{"compound": "amorphous InGaZnO4", "system": "W-on-In substitution (W_In), mean over sites", "method": "r²SCAN", "remark": "the same calculation in HSE06 failed its lab check; a learned potential made the glass; only 2 of 6 sites gave a value", "transition level above valence band (+2/+1) [eV]": 1.89, "transition level above valence band (+3/+1) [eV]": 1.93}
{"compound": "amorphous SiN1.333", "system": "B interstitial defect (B_i), mean over sites", "method": "HSE", "remark": "this method failed its lab check in oxides; a learned potential made the glass", "transition level above valence band (+3/+2) [eV]": 1.18, "transition level below conduction band (+3/+2) [eV]": 3.03, "transition level above valence band (+2/+1) [eV]": 0.50, "transition level below conduction band (+2/+1) [eV]": 3.71, "transition level above valence band (+3/+1) [eV]": 0.84, "transition level below conduction band (+3/+1) [eV]": 3.37}
{"compound": "amorphous Ta2O5", "system": "In-on-Ta substitution (In_Ta), mean over sites", "method": "HSE", "remark": "this method failed its lab check; a learned potential made the glass", "transition level above valence band (-3/-4) [eV]": 4.01, "transition level below conduction band (-3/-4) [eV]": 0.87, "transition level above valence band (0/-2) [eV]": 1.89, "transition level below conduction band (0/-2) [eV]": 2.99, "transition level above valence band (-2/-4) [eV]": 4.38, "transition level below conduction band (-2/-4) [eV]": 0.50}
{"compound": "amorphous Al2HfO5", "system": "Ti-on-Hf substitution (Ti_Hf), mean over sites", "method": "HSE", "remark": "this method failed its lab check; a learned potential made the glass; the carrier often lies away from the defect", "transition level above valence band (+1/0) [eV]": 1.01, "transition level below conduction band (+1/0) [eV]": 4.72}
{"compound": "amorphous ZrO2", "system": "C interstitial defect (C_i), mean over sites", "method": "HSE", "remark": "this method failed its lab check; a learned potential made the glass", "transition level above valence band (+4/+3) [eV]": 3.62, "transition level below conduction band (+4/+3) [eV]": 1.59, "transition level above valence band (+3/+2) [eV]": 2.27, "transition level below conduction band (+3/+2) [eV]": 2.94, "transition level above valence band (+2/+1) [eV]": 3.85, "transition level below conduction band (+2/+1) [eV]": 1.36}
{"compound": "amorphous La2O3", "system": "Pt-on-La substitution (Pt_La), mean over sites", "method": "HSE", "remark": "this method failed its lab check; a learned potential made the glass", "transition level above valence band (+1/0) [eV]": 1.67, "transition level below conduction band (+1/0) [eV]": 3.07, "transition level above valence band (0/-1) [eV]": 1.63, "transition level below conduction band (0/-1) [eV]": 3.12, "transition level above valence band (-1/-2) [eV]": 3.11, "transition level below conduction band (-1/-2) [eV]": 1.64}
{"compound": "amorphous HfO2", "system": "Pt interstitial defect (Pt_i), mean over sites", "method": "r²SCAN", "remark": "the same calculation in HSE06 failed its lab check; a learned potential made the glass", "transition level above valence band (+4/+3) [eV]": 0.58, "transition level above valence band (+3/+2) [eV]": 0.50, "transition level above valence band (+2/+1) [eV]": 2.02, "transition level above valence band (+1/0) [eV]": 1.47, "transition level above valence band (0/-1) [eV]": 3.73, "transition level above valence band (+4/+2) [eV]": 0.54}
{"compound": "amorphous TiO2", "system": "Mo on Ti's site, mean over sites", "method": "r²SCAN", "remark": "the same calculation in HSE06 failed its lab check; a learned potential made the glass", "transition level above valence band (+2/+1) [eV]": 2.21, "transition level above valence band (+1/0) [eV]": 2.60, "transition level above valence band (0/-1) [eV]": 2.94}
{"compound": "amorphous GeO2", "system": "holes trapped by the film itself, mean over sites", "method": "r²SCAN", "remark": "the same calculation in HSE06 failed its lab check; a learned potential made the glass", "transition level above valence band (+2/+1) [eV]": -0.22, "transition level above valence band (+1/0) [eV]": -0.19, "transition level above valence band (+2/0) [eV]": -0.20}
{"compound": "amorphous Al2O3", "system": "Ir-on-Al substitution (Ir_Al), mean over sites", "method": "HSE", "remark": "this method failed its lab check; a learned potential made the glass", "transition level above valence band (-1/-2) [eV]": 4.22, "transition level below conduction band (-1/-2) [eV]": 1.24, "transition level above valence band (0/-2) [eV]": 3.94, "transition level below conduction band (0/-2) [eV]": 1.52}